First-principles data

Within HSE06 at r²SCAN's lattice, the B–H complex (B_Si–H_i) in c-Si (charge 0, C3v symmetry, local vibrational mode: the highest of 3, an asymmetric B-H-Si stretch) (remark: rough, as the stretch pulls hard on its neighbours) is found to have a vibrational wavenumber in the harmonic approximation using a cell with 64 sites and a single k point of 2029 1/cm.